First-principles data

formula	case	functional	remark	result
a-In-Ga-O (cation ratio In:Ga = 1:5)	O atom (bonded to 3 Ga; 3.72 Å from the defect) at an O vacancy holding one H (charge +1; as H on metal; the missing O was bonded to 3 Ga; nearest metals Ga at 1.9 Å, Ga at 2.1 Å, Ga at 2.4 Å, Ga at 3.4 Å and Ga at 3.6 Å)	r²SCAN	such values missed their lab check; a learned potential made the glass; includes a lasting rearrangement of the glass	¹⁷O quadrupole coupling constant (C_Q) 7.06 MHz; asymmetry ηQ of the quadrupole coupling tensor 0.49
a-InGaZnO (In:Ga:Zn = 1:2:1)	O atom (bonded to 3 Ga; 3.26 Å from the defect) at interstitial H (charge -1; as H on metal; nearest metals Zn at 1.6 Å, Ga at 1.9 Å, Ga at 3.0 Å, Ga at 3.1 Å and Ga at 3.2 Å)	r²SCAN	such values missed their lab check; a learned potential made the glass; usually not the lowest form at this charge	¹⁷O quadrupole coupling constant (C_Q) 4.93 MHz; asymmetry ηQ of the quadrupole coupling tensor 0.60
a-Ga-Zn-O (cation ratio Ga:Zn = 5:1)	O atom (bonded to 3 Ga at 1.88 to 1.95 Å), non-defective cell, melt-quench realization 3	LAK on r²SCAN geometries	such values missed their lab check; a learned potential made the glass	¹⁷O quadrupole coupling constant (C_Q) 4.26 MHz
amorphous In-Ga-Zn oxide (In:Ga:Zn = 2:3:1)	O atom (bonded to 3 Ga; 3.45 Å from the defect) at interstitial H (charge -1; as a hydroxyl; nearest metals Ga at 2.4 Å, Ga at 2.5 Å, In at 2.6 Å, Ga at 2.7 Å and In at 2.9 Å)	r²SCAN	such values missed their lab check; a learned potential made the glass; it may ionize in a larger cell; metals trap two of the electrons, and in HSE06 such forms are almost never as stable as charge +1	¹⁷O quadrupole coupling constant (C_Q) 4.28 MHz; asymmetry ηQ of the quadrupole coupling tensor 0.54
a-In-Zn-O (cation ratio In:Zn = 2:1)	O atom (bonded to 2 In and 2 Zn at 1.90 to 2.25 Å), non-defective cell, melt-quench realization 7	r²SCAN with semicore states	such values missed their lab check; a learned potential made the glass	¹⁷O quadrupole coupling constant (C_Q) 1.74 MHz
a-InGaZnO (In:Ga:Zn = 1:4:1)	O atom (bonded to 2 Ga and 1 Zn; 3.94 Å from the defect) at interstitial H (charge +1; as a hydroxyl; nearest metals Ga at 2.3 Å, Ga at 2.4 Å, Zn at 2.5 Å, Zn at 2.6 Å and Ga at 3.1 Å)	HSE06 on r²SCAN geometries	such values missed their lab check; a learned potential made the glass; the sign means little, as η is near 1	¹⁷O quadrupole coupling constant (C_Q) 4.65 MHz
a-In-Zn-O (cation ratio In:Zn = 1:2)	O atom (bonded to 1 In and 3 Zn; 2.83 Å from the defect) at an O vacancy holding one H (charge -1; as H on metal; the missing O was bonded to 3 In and 1 Zn; nearest metals In at 2.2 Å, In at 2.2 Å, Zn at 2.3 Å, In at 2.3 Å and In at 3.1 Å)	r²SCAN	such values missed their lab check; a learned potential made the glass; it may ionize in a larger cell; metals trap two of the electrons, and in HSE06 such forms are almost never as stable as charge +1	¹⁷O quadrupole coupling constant (C_Q) 1.27 MHz; asymmetry ηQ of the quadrupole coupling tensor 0.78
a-In-Ga-O (cation ratio In:Ga = 2:1)	O atom (bonded to 2 In and 1 Ga at 1.81 to 2.18 Å), non-defective cell, melt-quench realization 3	r²SCAN with semicore states	such values missed their lab check; a learned potential made the glass	¹⁷O quadrupole coupling constant (C_Q) 5.29 MHz